Computed values

* Li2US4 (Imma): DFT (r2SCAN) minimum U–S interatomic distance 2.43 Å, minimum Li–S interatomic distance 2.45 Å
* hcp Ag (P63/mmc): DFT (r2SCAN) silver 4d density of states at the Fermi energy per eV per silver atom 0.037
* BaOs$_{2}$P$_{2}$ (I4/mmm): DFT (r2SCAN) barium 5d density of states at the Fermi energy per eV per barium atom 0.15, osmium 5d density of states at the Fermi energy per eV per osmium atom 0.50, phosphorus 3p density of states at the Fermi energy per eV per phosphorus atom 0.17
* ZrNi$_{12}$In$_{3}$ (P4/mmm): DFT (r2SCAN) E$_{f}$ -0.14 eV atom⁻¹